First-principles data

r2SCAN with half a core hole run on a-InGaZnO (In:Ga:Zn = 3:2:1), O atom (neighbours Ga at 1.85 Å (which has 5 O), In at 2.08 Å (6 O), In at 2.15 Å (6 O)), defect-free, quenched sample 7, 1 eV broadening, energy scale calibrated to ZnO's measured peak (remark: such values missed their lab check; a learned potential made the glass) finished: onset of the O K-edge absorption (where the cross-section reaches 0.25 Mb) = 531.22 eV, centroid of the O K-edge absorption (over 528 to 548 eV) = 538.92 eV, peak energy of the O K-edge absorption (1st of 3 peaks) = 534.0 eV, peak energy of the O K-edge absorption (2nd of 3 peaks) = 539.3 eV, peak energy of the O K-edge absorption (3rd of 3 peaks) = 546.9 eV
PBE0-D3(BJ)//ωB97X-D3(BJ) run on the gas-phase ion-pair formation e⁻ + Mg(EtCp)F → Mg(EtCp)⁺ + F⁻ + e⁻ (remark: not checked against measurements) finished: thermochemical threshold energy at 0 K = 9.09 eV
HSE06 run on monoclinic ZrO₂, Au at the Zr position (Au_Zr), net spin 0 μB at charge +1 and 1 μB at charge 0 (remark: one charge is never the lowest (negative U)) finished: mass-weighted displacement ΔQ between the charge states (+1/0) = 3.85 amu^½ Å, largest displacement of an atom between the charge states (+1/0) = 0.65 Å
rev-vdW-DF2 run on bare Rh(111), ordered monolayer of the carboxylic acid C13H23F3O2 (R-COOH → RCOO* + ½ H2, R = 12,12,12-trifluorododecyl), 4.6 molecules per nm², 2 per cell (remark: this kind of calculation missed its lab check; such changes were mostly too negative) finished: change in work function on coating = 0.05 eV
HSE06 run on near-interfacial O_i defect in an a-Al₂O₃/a-InGa₃Zn₂O₈ stack, 2.2 Å into the amorphous InGa3Zn2O8 from interface 1, bonded to 1 Al + 1 In + 1 Zn at charge +2, bonded to 2 Al + 1 Ga + 1 Zn at charge -2 (remark: one site in one model; its depth differs with its charge) finished: net spin moment (charge state -1) = 1 μB, length of the O atom's shortest bond, to Al (charge state -1) = 1.885 Å, intrinsic atomic orbital (IAO) charge of the O atom (charge state -1) = -0.57 e, largest Hirshfeld spin of one atom, on O (charge state -1) = 0.61 μB
DD-RSH-CAM run on ordered Hf₀.₅Zr₀.₅O₂ (P1̄), In at the Zr position (In_Zr), an ordered alloy (remark: a further charge may be stable; this method missed its lab check) finished: highest stable charge = 1 e
r2SCAN on HSE06 geometries run on β-Si₃N₄, Al-Al pair (Al_Si–Al_Si), charge -1, spin 1/2, about Cs symmetry, nucleus: Si with 4 N at 1.69 to 1.75 Å, 3.43 Å from the atom with the most spin, mean of 4 alike (remark: the isotropic part lacks core polarization) finished: isotropic ²⁹Si hyperfine coupling a = 4.00 MHz, axial ²⁹Si hyperfine coupling b (A∥ = a + 2b) = -0.47 MHz
PBEsol run on 2-atom Nb cluster on bare distorted cubic TaN(100), lowest form found, unreacted with the surface (remark: the same calculation in r2SCAN+rVV10 missed its lab check; a soft, vacancy-free slab, unlike the real crystal) finished: energy per atom relative to the bulk metal = 1.72 eV
RPBE on r2SCAN geometries run on adsorbate-free buckled-dimer Si(100)-p(2×2) surface, one impact of a neutral 50 eV Ar atom, incident at 55° from the normal, on a line that passes 1.52 Å from Si 0.7 Å below the top and 1.34 Å from Si 1.4 Å below the top, slab at 0 K (remark: not checked against measurements; not converged with the k-mesh; one trajectory, not a mean) finished: lasting energy change (of the relaxed slab and whatever left it, at rest, over the untouched slab and the free projectile) = 5.86 eV
HISS + one-dimensional multiphonon theory with HSE06 coupling run on wurtzite GaN (P6₃mc), vacancy-Fe pair (V_N–Fe_Ga), net spin 4 μB at charge +2 and 5 μB at charge +1 (remark: other routes probably dominate; such values missed their lab check badly, and real capture can be far faster) finished: direct multiphonon capture cross-section at 300 K (electron capture at charge +2) = 5e-20 cm²
RPBE//r2SCAN+rVV10 run on hydroxylated m-HfO₂(001) surface with 7.6 nm⁻² of bridging OH, reaction O-Zr(NMe2)3* + H2O → O-Zr(NMe2)2(OH)* + HNMe2 (co-reactant's ligand exchange; following O-H* + Zr(NMe2)4 → O-Zr(NMe2)3* + HNMe2; the grafted Zr is bonded to two O and one OH of the surface), 1.06 nm² cell (remark: r2SCAN+rVV10 missed its lab check on barriers; a higher saddle may lie on the way; a lower path may exist; the barrier may be largely the molecule's release from another site) finished: activation barrier (from the adsorbed state) = 0.92 eV, transition-state energy (relative to the separated reactants) = 0.82 eV, reverse barrier (from the adsorbed products) = 1.06 eV
optB88-vdW on rev-vdW-DF2 geometries run on clean aluminum (111) surface, ordered monolayer of the thiol C11H24S (R-SH → RS* + ½ H2, R = undecyl), 3.63 molecules per nm², 1 per cell (remark: not checked against measurements; noisy by about 0.05 eV) finished: work function of the uncoated surface = 4.23 eV
HSE06-D3(BJ)//r2SCAN+rVV10 run on 4H-SiC(0001̄) that is otherwise covered with H, reaction SiF4(g) → SiF3* + F* (dissociative adsorption) at two neighbouring top atoms (bare C and bare C), 0.98 nm² cell (remark: r2SCAN+rVV10 missed its lab check on barriers; a barrierless path may exist; a lower path may exist; its electronic state is in doubt) finished: activation barrier (from the adsorbed state) = 0.76 eV, transition-state energy (relative to the separated reactants) = 0.40 eV, reverse barrier = 2.50 eV, overall barrier (largest rise from any state to a later one) = 0.76 eV
ωB97M-V//r2SCAN+rVV10 with a CCSD(T) cluster correction run on SiO₂(101) surface (α-cristobalite) bearing 4.9 OH/nm² as single silanols, reaction O-Cu(acac)* + H2O → O-Cu(OH)* + Hacac (co-reactant's ligand exchange; following O-H* + Cu(acac)2 → O-Cu(acac)* + Hacac; the grafted Cu is bonded to one O of the surface), 1.63 nm² cell (remark: r2SCAN+rVV10 missed its lab check on barriers; a higher saddle may lie on the way; the saddle may be that of another motion) finished: activation barrier (from the adsorbed state) = 1.27 eV, transition-state energy (relative to the separated reactants) = 0.27 eV, reverse barrier (from the adsorbed products) = 0.06 eV
HSE06 run on interstitial O near the interface of amorphous HfO2 on amorphous In3GaZn2O8, 0.8 Å into the amorphous HfO2 from interface 2, bonded to 3 Hf + 1 Zn at charge 0, bonded to 3 Hf + 1 Zn at charge -2 (remark: one site in one model) finished: net spin moment (charge state -2) = 0.00 μB, length of the O atom's shortest bond, to Hf (charge state -2) = 2.113 Å, intrinsic atomic orbital (IAO) charge of the O atom (charge state -2) = -0.88 e
DD-RSH-CAM run on ordered Mg₀.₂₅Zn₀.₇₅Se (P4̄3m), Bi at the Zn position (Bi_Zn), an ordered alloy finished: distance from the Bi atom to its nearest neighbour, Se (charge +2) = 2.71 Å, displacement of the Bi atom from the lattice site (charge +2) = 0.01 Å, distance from the Bi atom to its nearest neighbour, Se (charge +1) = 2.78 Å, displacement of the Bi atom from the lattice site (charge +1) = 0.01 Å, distance from the Bi atom to its nearest neighbour, Se (charge 0) = 2.78 Å, displacement of the Bi atom from the lattice site (charge 0) = 0.70 Å
HSE06 ΔSCF on r2SCAN geometries run on h-BN (P63/mmc), C on B's site, at the measured lattice, charge -1, atom: C with 3 N at 1.49 Å, part of the defect (remark: such values missed their lab check) finished: core-level C 1s binding-energy shift (relative to C on N's site at charge -1) = 4.00 eV
r2SCAN with semicore states run on a-InGaZnO (In:Ga:Zn = 5:1:6), O atom (bonded to 1 In, 1 Ga and 2 Zn at 1.92 to 2.15 Å), defect-free, quenched sample 6 (remark: such values missed their lab check; a learned potential made the glass) finished: quadrupole coupling C_Q of ¹⁷O = -2.15 MHz
LAK ΔSCF on r2SCAN geometries run on a-InGaZnO (In:Ga:Zn = 2:3:1), O atom (neighbours Zn at 1.95 Å (which has 5 O), In at 2.10 Å (6 O), In at 2.22 Å (5 O), In at 2.35 Å (6 O); 2.48 Å from the defect) at interstitial H (charge -1; as H on metal; nearest metals In at 1.9 Å, In at 2.0 Å, Ga at 3.0 Å, Ga at 3.2 Å and In at 3.4 Å) (remark: not checked against measurements; a learned potential made the glass; the structure isn't a minimum in HSE06; usually not the lowest form at this charge; without the cell's charged background, about 0.2 eV higher per unit of positive charge) finished: core-level O 1s binding-energy shift (relative to its element's mean in the defect-free film) = -0.53 eV
LAK on r2SCAN geometries run on α-Ga2O3 (R-3c) with Ge on 1.56% of the Ga sites (6.5×10²⁰ cm⁻³), periodic array of neutral dopants, at the undoped r2SCAN lattice, no spin-orbit coupling (remark: the same calculation in HSE06 missed its lab check) finished: Fermi level above the valence band edge = 4.640 eV, optical effective mass of the electrons = 0.377 m_e, unscreened plasma energy = 1.54 eV
PBEsol on r2SCAN geometries run on Ta (P4₂/mnm), Ni diffusing interstitially (remark: not checked against measurements; a lower path may be missing) finished: solution energy at the highest saddle (against bulk Ni) = 2.41 eV
ωB97M-V//ωB97X-D3(BJ) run on the gas-phase protolysis Si(CH3)3(N(CH3)2) + CH3CH2OH → Si(CH3)3(OCH2CH3) + HN(CH3)2 finished: reaction enthalpy at 298 K = -50.7 kJ/mol, Gibbs energy of reaction at 100 °C and 1 bar = -50.7 kJ/mol, Gibbs energy of reaction at 200 °C and 1 bar = -50.3 kJ/mol, Gibbs energy of reaction at 300 °C and 1 bar = -49.8 kJ/mol, Gibbs energy of reaction at 400 °C and 1 bar = -49.1 kJ/mol
HSE06-D3(BJ)//r2SCAN+rVV10 run on In₂O₃(111) (bixbyite, Ia-3, fluorinated surface, 3.4 F/nm²), ligand transfer F* + AlCl(CH3)2 → Cl* + AlF(CH3)2, which hands Cl to a top In atom (originally bonded to 3 O and 3 F), 1.78 nm² cell (remark: r2SCAN+rVV10 missed its lab check on barriers; a higher saddle may lie on the way; a lower path may exist; the saddle may be that of another motion) finished: transition-state energy (relative to the separated reactants) = -1.12 eV, reverse barrier (from the adsorbed products) = 1.87 eV
RPBE//r2SCAN+rVV10 run on otherwise clean Ge(001)-(2×1) surface, reaction NH* → N* + H* (decomposition of an adsorbed fragment; the group's H moves to a surface Ge atom that is two bonds from its site) bridging the two atoms of one dimer (Ge and Ge), 2.56 nm² cell (remark: r2SCAN+rVV10 missed its lab check on barriers; a state with two lone dangling bonds may have a lower, spin-polarized form; other bonds change too; the forward barrier counts from a state in which a bond has already changed; the surface rearranged as it relaxed) finished: activation barrier (from the start of the path) = 2.09 eV, reverse barrier = 0.78 eV